Computed values

| Compound | Space group | measured | Theory | ΔHf [eV/atom] |
|---|---|---|---|---|
| LiCaSc8B8O3N3 | P3m1 | - | DFT (PBEsol) | -1.68 |
| magnesium phosphide (Mg3P2) | P-3m1 | Mg3P2 (Ia-3): formation enthalpy = -464 kJ/mol (298 K) | HSE06 hybrid DFT | -0.75 |
| In2Ga3O6N | P63mc | - | r2SCAN meta-GGA | -1.74 |
| TiTaN2 | P63/mmc | - | r2SCAN+rVV10 | -1.66 |
| lead metatantalate (PbTa2O6) | R-3m | - | r2SCANh | -2.77 |
| Y2InB2 | P-6m2 | - | r2SCAN meta-GGA | -0.51 |
| MoRe3B4 | P3m1 | - | r2SCAN meta-GGA | -0.13 |
| YInN2 | Pna21 | - | r2SCAN meta-GGA | -0.91 |
| NiBe2Al4 | Cmcm | - | DFT (PBEsol) | -0.14 |
| Hf5Al6C9 | P-3m1 | - | r2SCAN meta-GGA | -0.65 |
| Cu2Ga4Bi | I4/mmm | - | DFT (PBEsol) | -0.04 |
| ScTiCoNiAs2 | R3m | - | r2SCAN meta-GGA | -0.94 |